Q: What does DFT-PBEsol give for Sr/Ta co-doped tetragonal ZrO$_{2}$ (P42/nmc) with 3.12% Sr and 6.25% Ta on the cation sites (unstressed, disorder represented by a single Zr$_{29}$Ta$_{2}$SrO$_{64}$ quasirandom cell) (remark: the same calculation in r2SCAN+rVV10 missed its lab check)?
A: The energy relative to the polar o-phase (Pca2_1) is 21.3 meV per formula unit.

Task: estimate the hybrid DFT (HSE06) result for Ga on Ge's site next to a vacancy of O in rutile GeO2 [P42/mnm] (charge 0, spin 1/2, about Cs symmetry, nucleus: Ga with 5 O at 1.86 to 1.95 Å, part of the defect, 2.95 Å from the atom with the most spin) (remark: this charge is never the stable one; the isotropic part lacks core polarization).
Answer: smallest-magnitude principal value of the ⁶⁹Ga hyperfine tensor 147 MHz, gallium-69 hyperfine parameter along the principal axis of second-strongest coupling 147 MHz and ⁶⁹Ga principal hyperfine coupling constant (largest in magnitude) 175 MHz